We ran DFT (LDA) on the (10-11) surface of MgAgCl3 (R-3) (10.7 Å film) and found that its electron affinity (EA) is 4.37 eV.

We ran DFT (LDA) on an ultrathin sheet of trigonal Hf3S5Te (P31m) (number of layers: 1) and found that its electron affinity (EA) is 5.22 eV.

We ran r²SCAN+D3(BJ) on substitutional In on the Ga site in a sheet of GaBNP (site fraction 1/8) and found that its electron affinity (EA) is 3.88 eV.

When an ultrathin sheet of monoclinic WSTe (Pm) (2 monolayers) is calculated with HSE06+D3, the electron affinity (EA) is 3.59 eV.